At the AM05+SOC level, Mo2CrNiN in P4/mmm, tetragonal (using the Mo2CrPtN cell parameters) shows a density of states within about 0.2 eV of the Fermi level of 1.091 states/eV per atom, a largest spin moment on one atom of 0.700 μB and a largest orbital moment on one atom, in size of 0.011 μB.